Computed values

amorphous SiO₂ with a surface OH density of 4.1 nm⁻², C atom (in C8H20HfN2; bonded to 3 H and C; one of 4 alike) of the adsorbed product of the step O-H* + O-Hf(NEt2)3* → (O)2Hf(NEt2)2* + HNEt2 (earlier: Hf(NEt2)4 binds at O-H and loses NEt2 as HNEt2), θ = 0.69 nm⁻² by HSE06 ΔSCF on r²SCAN+rVV10 geometries (remark: not checked against measurements; one small patch, and a learned potential made the glass; the surface is metastable, as it has a lower form; the product may have lower forms) -> core-level C 1s binding-energy shift (relative to C bonded to 3 H and C in gaseous Hf(NEt2)4) -0.34 eV
a free-standing (001) film of 6 cation layers cut from antipolar orthorhombic (Pbca) HfO2, indexed on a 10.0 × 5.2 × 5.0 Å cell, with 5 H2O taken up on each face per 52 Å² cell by r²SCAN on r²SCAN+rVV10 geometries (remark: the same calculation in r2SCAN+rVV10 missed its lab check) -> surface energy γ (mean of both faces, relative to the crystal and free H2O at 0 K) -0.24 J m⁻², average adsorption energy E_ads per H₂O molecule, referenced to the clean slab (negative if favourable) -1.408 eV
elemental silicon (Si), point defect Re_Si, charge-state-specific ground-state geometry by DD-r²SCAN -> charge-state +1 relaxation volume, Fermi level pinned to the valence band edge 3.4 Å3, defect relaxation volume in charge state +1 at E_F = E_CBM 0.7 Å3, rate of change of the formation energy with equibiaxial tensile strain in (001), charge +1, Fermi level at the top of the valence band -27 meV/%, strain sensitivity of the charged-state formation energy at the VBM, q = +1, uniaxial tensile stress along [110], signed per unit tensile strain -12 meV/%
indium gallium zinc oxide (InGaZnO₄) in P2/m, V_O–Hᵢ complex, +1 charge state, Ga and Zn arranged in ordered rows, O site with distances O–Ga 1.88–2.15 Å (×2) and O–Zn 1.97 Å (×2) by r2SCAN (remark: such values missed their lab check) -> initial-state chemical shift of the oxygen 1s binding energy for one atom 2.5 Å from the centre of the defect, referenced to the perfect lattice 0.81 eV, initial-state chemical shift of the O 1s binding energy with respect to the defect-free host, averaged over 2 atoms located 2.7 Å from the center of the defect 0.86 eV, initial-state chemical shift of the oxygen 1s binding energy for one atom 2.8 Å from the centre of the defect, referenced to the perfect lattice 0.36 eV, initial-state chemical shift of the O 1s binding energy with respect to the defect-free host, averaged over 2 atoms located 2.9 Å from the center of the defect 0.40 eV, initial-state chemical shift of the O 1s binding energy with respect to the defect-free host, averaged over 2 atoms located 3.2 Å from the center of the defect 0.37 eV, initial-state chemical shift of the O 1s binding energy with respect to the defect-free host, averaged over 2 atoms located 3.3 Å from the center of the defect 0.38 eV
MoO((CH₃)₃CN)* → MoO* + (CH₃)₃CN* on the Mo(321) surface by r²SCAN+rVV10//rev-vdW-DF2 (remark: the same calculation in rev-vdW-DF2 missed its lab check) -> forward activation barrier from the adsorbed reactant 0.85 eV
an adlayer of PhEt on Ru(0001), 1.59 nm² cell, PhEt: ethylbenzene by RPBE//rev-vdW-DF2 (remark: not checked against measurements; a forced packing, past saturation) -> integral adsorption energy per adsorbate at 3.1 nm⁻² (negative if bound) 1.11 eV